Calculations on Cd-site Ga (Ga(Cd)) in monoclinic Cu₂CdSiS₂Se₂ in C2, No. 5 (1 of 4 replaced) with DFT-PBEsol yield a substitutional energy of 0.7 eV. With DFT-HSE06, we obtain for N-site O (O(N)) (site 1 of 2) in orthorhombic Al₄N₃P in Cmc2₁, No. 36 (1 of 18 replaced) a substitutional energy of -1.3 eV. With DFT-PBEsol, we obtain for F substituting for B in AlB2-type YB2 in P6/mmm (1 in 36) a substitutional energy of -1.1 eV. With DFT-HSE06, we obtain for Zn-site In (In(Zn)) (site 3 of 3) in tetragonal ordered Mg₀.₂₅Zn₀.₇₅Cu in P4/mmm, No. 123 (1 of 12 replaced) a substitutional energy of 0.2 eV.